Task: estimate the r²SCAN molecular dynamics result for one impact of a neutral 5 eV H atom on amorphous Al2O3 with fluorine, reconstructed (straight down the normal, aimed 1.32 Å off the F atom sitting 0.7 Å above the top and 1.45 Å off the Al atom sitting 0.5 Å below the top, slab at 0 K) (remark: not checked against measurements; one trajectory, not a mean; a learned potential made the glass).
Answer: kinetic energy of the reflected H 3.95 eV, share of its energy that the reflected H keeps 79.1 %, exit angle of the reflected H (from the normal) 21 degrees and scattering angle of the reflected H (from its incident direction) 159 degrees